First-principles data

Task: estimate the ωB97X-D3(BJ) result for gaseous SiMe(OEt)3⁺ (doublet, cation of: triethoxy(methyl)silane).
Answer: largest ∠O–Si–O 117 deg